DFT results

non-crystalline GeS₂, reaction Ge-S + H2 → Ge-H + H-S of one molecule with one Ge-S bond, at one 2.26 Å bond picked as typical, with the attacked Ge bonded to 4 S, and the leaving S to 2 Ge at an angle of 83° to the bond, with the molecule beside it, before it reacts | r2SCAN+rVV10 (remark: a learned potential made the glass) | distance from the attacked Ge to the leaving S 2.26 Å | distance from the attacked Ge to the molecule's attacking H 6.16 Å | distance from the molecule's attacking H to the transferred H 0.75 Å | distance from the leaving S to the transferred H 4.46 Å